MS2 predicts that W8AlC3 (#89) (remark: doubtful: it includes the strain energy of another functional's geometry) has an alloy formation enthalpy from the I4/mcm parent compounds W2Al and W2C of 71.64 meV per atom.